r²SCAN ΔSCF on r²SCAN+rVV10 geometries run on bare, unpassivated amorphous InGaZnO4, surface Zn atom (bonded to 3 O, and to O of the adsorbate; 1.8 Å below the adsorbate-free surface's top heavy atom) beside intact adsorbed dicobalt hexacarbonyl tert-butylacetylene, coverage = 0.86/nm2 (remark: its lab check passed, but had no case like this; one small patch, and a learned potential made the glass; its calibration, in a metal, may not carry over) finished: Zn 2p3/2 binding energy (referenced to the vacuum level of the adsorbate-free surface, calibrated to one measured line) = 1027.76 eV
PBEsol ΔSCF on r²SCAN+rVV10 geometries run on fluorinated wurtzite ZnO(0001), with 5.6 bridging F per nm², surface Zn atom (bonded to 3 O and 2 F; 1.1 Å below the surface's top heavy atom; one of 6 alike) (remark: its lab check passed, but had no case like this; the slab has an unscreened polarization field; its calibration, in a metal, may not carry over) finished: Zn 2p3/2 core-electron binding energy (CEBE) relative to vacuum after calibration to a single measured line = 1027.09 eV